Formula; System; Functional; Remark; Segregation energy relative to the most stable bulk Mo site (negative = bound) [eV]
interstitial oxygen in the asymmetric Σ75 52.2° grain boundary (3 -4 0)/(2 -11 10) of body-centred cubic molybdenum; MLIP stability rank 58/142 (rank 1 most stable), solute coverage 0.67 atoms/nm²; RPBE; "not checked against measurements; it moved off that site as it relaxed"; -2.12